Calculated properties

Ba2N (R-3m)
functional: DFT (PBEsol)
length of lattice vector a: 3.950 Å
lattice parameter c: 22.49 Å
mass density: 4.733 g cm⁻³
mean NN distance: 2.724 Å
minimum interatomic distance: 2.724 Å
lab value: a = 4.029, c = 22.425 Å (293 K)

Cu3Ag (P4/mmm), Au substituting for Cu (site 1 of 2), under -2% of biaxial strain in the (001) plane, 8.33% Au
functional: DFT (PBEsol)
length of lattice vector a: 3.632 Å
lattice parameter c: 3.902 Å
average nearest-neighbor distance at the 12-coordinate dopant site: 2.679 Å
lattice volume change on a per-atom basis: 2.579 %